DFT results

At the PET-OMat-S (machine-learned potential) level, rhombohedral CoAg₂Cu [R3m, #160] shows a cell volume per atom of 14.7 A^3/atom.
At the MACE-MPA-0 (machine-learned potential) level, cubic Zr₄Ir₄Cu₄Al₃Ga [P4̄3m, #215] shows a cell volume per atom of 15.8 A^3/atom.